1. Pd8BiAs2 (space group P-1, No. 2): r²SCAN electrons per atom (filled shells, As 4s) 1.6, band centre from the Fermi level (filled shells, As 4s) -12.07 eV, electrons per atom (filled shells, As 4p) 3.4, band centre from the Fermi level (filled shells, As 4p) -4.85 eV
2. LaY2As3 (space group Immm, No. 71): r2SCAN+rVV10 electrons per atom (filled shells, As 4p) 4.0, band centre from the Fermi level (filled shells, As 4p) -2.02 eV